First-principles data

[LDA] C6 Nb1 Ta2 Ti3 [P3̄m1]: density of states N(E) averaged over approximately EF ± 0.4 eV = 0.306 states/eV per atom
[r2SCAN+SOC] Mg3 Pd6 Ti2 Zr1 [Immm]: density of states N(E) averaged over approximately EF ± 0.4 eV = 0.723 states/eV per atom
[LDA] Nb1 Ni8 V3 [Immm], +0.5% biaxial strain in the (001) plane: density of states N(E) averaged over approximately EF ± 0.4 eV = 0.790 states/eV per atom
[r2SCAN] Hf1 In3 Nb2 Ti6 [Cmmm], +2.4% biaxial strain in the (001) plane: density of states N(E) averaged over approximately EF ± 0.4 eV = 1.132 states/eV per atom, strain-induced change in total energy = 8.892 meV per atom, avg. in-plane stress (+ = tension) = 3.274 GPa
[LDA] ordered AlSb₀.₇₅As₀.₂₅ [Pm3̄m] (remark: doubtful): density of states N(E) averaged over approximately EF ± 0.4 eV = 0.467 states/eV per atom
[HSE06] Zr2AlB6 [R-3m]: density of states N(E) averaged over approximately EF ± 0.4 eV = 0.131 states/eV per atom
[LDA] Cu1 Rh2 Si1 [Immm]: density of states N(E) averaged over approximately EF ± 0.4 eV = 0.452 states/eV per atom
[r2SCAN] Ag1 Pd1 Zr4 [P4/mmm]: density of states N(E) averaged over approximately EF ± 0.4 eV = 0.578 states/eV per atom
[optPBE-vdW] Ge1 Mo2 Si7 W2 [I4mm], at 3 GPa: density of states N(E) averaged over approximately EF ± 0.4 eV = 0.147 states/eV per atom
[r2SCAN] Au1 Hf3 Sn1 Zr3 [R3]: density of states N(E) averaged over approximately EF ± 0.4 eV = 0.782 states/eV per atom, maximum zone-centre phonon frequency ω_max of the modelled cell = 247.3 cm⁻¹, enthalpy of mixing ΔH_mix from the Pm3̄ end members Zr₆AuSn and Hf₆AuSn = 4.926 meV per atom
[optB86b-vdW] Ni1 Ta5 [P1̄]: density of states N(E) averaged over approximately EF ± 0.4 eV = 0.912 states/eV per atom
[HSE06] AlB2-type TaB₂ [P6/mmm]: density of states N(E) averaged over approximately EF ± 0.4 eV = 0.292 states/eV per atom
[r2SCAN] Ca1 Ge2 Ru2 Sr1 [P4mm]: density of states N(E) averaged over approximately EF ± 0.4 eV = 0.393 states/eV per atom
[TM] Cu2Si2S3O3 [Pmm2]: density of states N(E) averaged over approximately EF ± 0.4 eV = 0.308 states/eV per atom, spin polarization near the Fermi level = -16.28 %, largest on-site spin moment = 0.136 μB
[HSE06] Al8 Co1 Ni3 [Pm3̄m]: density of states N(E) averaged over approximately EF ± 0.4 eV = 0.399 states/eV per atom, shear modulus (VRH average) = 49.18 GPa, Young's modulus (Voigt–Reuss–Hill average) = 130.0 GPa, Poisson's ratio (Hill) = 0.322, longitudinal sound speed in the polycrystalline material = 6.676 km s⁻¹, transverse wave speed cT in a polycrystalline solid = 3.422 km s⁻¹
[rev-vdW-DF2] Fe1 Sc5 Se6 [P3̄1m], on the lattice of Sc5FeTe6: density of states N(E) averaged over approximately EF ± 0.4 eV = 0.939 states/eV per atom, spin polarization near the Fermi level = -22.62 %, largest on-site spin moment = 2.901 μB